Computed values

β-quartz silicon dioxide, uniaxial [0001] strain of +1.6%, laterally clamped by PBEsol => theoretical band gap 5.5 eV; vs experimental value: unstrained SiO2 (phase not stated): band gap = 9.0 eV (300 K)
CuSbAs [P2$_1$3], under 1 GPa pressure by HSE12s => theoretical band gap 0.0 eV